Si(100)-(2×1), with one H on each dimer atom, reaction Si-H* + AlMe3 → Si-AlMe2* + CH4 (ligand exchange on a hydrogen-ended surface), 1.18 nm² cell | ωB97M-V//r²SCAN+rVV10 (remark: not checked against measurements) | adsorption energy before reaction (negative if bound) -0.54 eV | E(separated products) − E(separated reactants) -0.64 eV | reaction energy ΔE, separated reactants → adsorbed products (before desorption) -0.88 eV | desorption energy E_des (gaseous product) 0.24 eV
α-cristobalite SiO2(101) with a single-silanol density of 4.9 × 10^14 cm⁻², etch step (*O)3Si(OH) + SF4(g) → (*O)3SiF + SF3(OH)(g) (SF4 replacing OH), 1.63 nm^2 surface supercell | RPBE//r²SCAN+rVV10 (remark: not checked against measurements) | adsorption energy before reaction (negative if bound) 0.05 eV | energy of reaction between the separated reactants and the separated products -0.61 eV | most favorable ΔE_r among the sites examined, with reactants and products both at infinite separation -0.68 eV | reaction energy before product desorption, relative to the separated reactants -0.15 eV | desorption energy of the product molecule -0.47 eV